Q: What does hybrid DFT (HSE06) give for triclinic scandium aluminum oxide (Sc4Al4O11) (space group P1)?
A: The theoretical band gap is 2.61 eV.

Task: estimate the r2SCAN+DMFT at 600 K with a fixed double counting, paramagnetic, from the conductivity under 0.5 eV result for tetragonal MnFeCo2 intermetallic (space group P4/mmm).
Answer: plasma energy of the conductivity under 0.5 eV by DMFT 4.80 eV

Task: estimate the DFT (r2SCAN) result for tetragonal yttrium indium silicide (Y2InSi2) (space group P4/mbm) (spin-orbit: if heavy).
Answer: phonon-limited resistivity at 300 K along the best direction 28.87 μΩ cm, ratio of the highest to the lowest resistivity by direction 1.11, phonon-limited resistivity at 77 K by Ziman's formula in r2SCAN, with any correction for spin-orbit coupling 4.57 μΩ cm, rise of the phonon-limited resistivity with temperature at 300 K in r2SCAN, with any correction for spin-orbit coupling 0.372 % per K, Drude lifetime of the electrons at 300 K in r2SCAN, with any correction for spin-orbit coupling 11.8 fs and plasma energy in r2SCAN, with any correction for spin-orbit coupling 3.65 eV

Q: What does isotropic Eliashberg theory in r2SCAN give for orthorhombic Y5AsS4 (space group Immm)?
A: The superconducting temperature by isotropic Eliashberg theory in r2SCAN is 2.0 K.

Task: estimate the phonons alone in r2SCAN, at 300 K result for hexagonal yttrium zinc germanide (YZnGe) (space group P6_3/mmc).
Answer: mean free path of electrons at 300 K in r2SCAN, with any correction for spin-orbit coupling 12.9 nm and phonon-limited resistivity at 300 K 31.01 μΩ cm

Q: What does r2SCAN, with independent particles give for orthorhombic Cu3SiS4 (space group Pmn2_1)?
A: The film's extinction coefficient k at 365 nm is 0.21 and the film's refractive index n at 365 nm is 3.17.

Q: What does hybrid DFT (HSE06) give for rhombohedral AgAsO3 (space group R-3) (temperature: 300)?
A: The lattice thermal conductivity along c at 300 K by the Boltzmann equation in HSE06 is 0.99 W/(m K).

Q: What does hybrid DFT (HSE06) give for trigonal KSnIO6 (space group P312)?
A: The energy of formation is -1.01 eV per atom.

Task: estimate the DFT (r2SCAN) result for rhombohedral lithium samarium sulfide (LiSmS2) (space group R-3m).
Answer: electronic permittivity by r2SCAN 5.48

Q: What does r2SCAN+rVV10 give for orthorhombic praseodymium gallium telluride (Pr3GaTe2) (space group Fddd)?
A: The shear modulus is 31 GPa and the Young's modulus is 80 GPa.

Task: estimate the r2SCAN+U result for monoclinic zinc aluminum chromium oxide (Zn3Al4Cr2O12) (space group C2/m).
Answer: theoretical band gap 3.69 eV

Q: What does r2SCAN+rVV10 give for the (11-20) surface of Zn4TeS3 (space group R3m)?
A: The surface energy is 0.45 J/m².

Task: estimate the r2SCAN+rVV10 result for the (102) surface of tetragonal ordered Mg0.5Cd0.5SnAs2 (space group I-4).
Answer: surface energy 0.75 J/m²

Q: What does DFT (r2SCAN) give for Ba2NbVO6 (space group I4/mmm)?
A: The volume is 13.2 Å³ per atom.

Q: What does DFT (r2SCAN) give for the (100) surface of cubic magnesium indium sulfide (space group Fd-3m) (remark: may be polar)?
A: The surface energy is 0.76 J/m².

Task: estimate the r2SCAN+rVV10 result for triclinic Cd2CP2O6Cl2·5H2O (space group P-1).
Answer: bulk modulus 29 GPa

Task: estimate the DFT (r2SCAN) result for the (310) surface of Lu2MgS4 thiospinel.
Answer: surface energy 0.84 J/m²

Task: estimate the r2SCAN+rVV10, from the Fermi surface result for monoclinic Bi3Se2S2 (space group C2/m).
Answer: mean plasma frequency 3.02 eV

Task: estimate the r2SCAN+rVV10 result for the (021) surface of orthorhombic yttrium gold oxide (Y3AuO) (space group Pnma).
Answer: work function 3.46 eV

Q: What does r2SCAN+rVV10 give for KTbCdTe3 (space group Cmcm)?
A: The energy of formation is -1.26 eV per atom.

Q: What does DFT (r2SCAN) give for orthorhombic lead aluminate (space group Ama2)?
A: The density is 5.42 g/cm³, the energy above competing phases is 5 meV/atom and the cohesive energy is 5.76 eV/atom.
Experimentally, PbAl2O4 (P21) has a density of 5640 kg/m³.

Q: What does DD-r2SCANH with spin-orbit coupling give for rhombohedral zinc beryllium sulfide (Zn3BeS4) (space group R3m)?
A: The theoretical band gap is 4.42 eV.

Task: estimate the DFT (r2SCAN) result for PKU-5 (Al4B6O15).
Answer: Debye mean of the sound speeds 5.77 km/s, highest sound speed in any direction 12.02 km/s, lowest sound speed in any direction 4.34 km/s, acoustic impedance of a polycrystal 24.8 MRayl and least lattice thermal conductivity at 300 K by Cahill's model 1.63 W/(m K)

Task: estimate the hybrid DFT (HSE06) result for rhombohedral terbium aluminum hydride (TbAlH6) (space group R-3) (remark: 4f levels left out).
Answer: theoretical band gap 3.08 eV

Q: What does DFT (r2SCAN) give for hexagonal magnesium diboride?
A: The density is 2.67 g/cm³, the energy above competing phases is -34 meV/atom, the cohesive energy is 4.87 eV/atom and the states at Fermi level is 0.22 per eV per atom.
When MgB2 (P6/mmm) is measured, the density is 2.62 g/cm³ (X-ray density) and the cohesive energy is 4.673 eV per atom (derived from the formation enthalpy).

Q: What does G0W0 from r2SCAN give for orthorhombic ZnAl2GeN4 (space group Pmn2_1) (start: r²SCAN, carriers: holes)?
A: The hole mass by G0W0, in the lightest direction is 0.98 mₑ, the hole mass by G0W0, in the heaviest direction is 6.63 mₑ, the assured density-of-states mass of the holes by G0W0 is 3.18 mₑ, the complexity factor of the holes by G0W0 is 2.5 and the assured complexity factor of the holes by G0W0 is 2.5.

Q: What does DFT (r2SCAN) give for the (112) surface of tetragonal NiIr3 intermetallic (space group I4/mmm)?
A: The surface energy is 2.37 J/m².

Task: estimate the AMSET without the carriers' screening of phonons (r2SCAN's bands fitted to HSE06's, with spin-orbit coupling) result for monoclinic Al2Ge2O7 (space group C2/c).
Answer: mobility of electrons at 900 K by AMSET 9 cm²/(V s), peak power factor with electrons at 900 K by AMSET 2.2 μW/(cm K²), Seebeck coefficient with 10¹⁹ electrons per cm³ at 900 K by AMSET -300 μV/K, peak figure of merit with electrons at 900 K for an assumed lattice 0.16, mobility of electrons at 900 K by AMSET along the second-best axis 10 cm²/(V s) and rate at which polar phonons scatter electrons in the pure crystal at 900 K 432.2 per ps

Task: estimate the DFT (r2SCAN) result for Mg2CoTa2O8 (space group C2/c) (remark: the magnetic order is undecided).
Answer: net moment 0.23 μB per atom

Task: estimate the hybrid DFT (HSE06) result for trigonal ordered Mg0.125Zn0.875O (space group P3m1).
Answer: theoretical band gap 2.80 eV

Task: estimate the r2SCANh result for cubic Si3As4 (space group P-43m).
Answer: static permittivity 13.3

Q: What does DFT (r2SCAN) give for rhombohedral K2CaP2O6 (space group R-3m)?
A: The energy of formation is -2.66 eV per atom.